Calculated properties

HSE06 predicts that Sc2HfNiCu2Al3 (space group Cm, no. 8) has a N(E) within ~0.4 eV of EF of 0.385 states/eV per atom.